Simulation summary

InAl3P3Sb [Pmm2] by LAK => theoretical smallest direct gap 1.571 eV
VMoS2Se2 [P-6m2] by rVV10 => energy of formation -0.8 eV per atom
CoMn [#166] by MEAM (force field) => lowest optical phonon at the zone centre (negative if imaginary) 77.21 cm⁻¹
AlCNb2 [#160] by r²SCAN+SOC => density of states within about 0.2 eV of the Fermi level 0.367 states/eV per atom, mean Fermi velocity 5.159 10⁵ m/s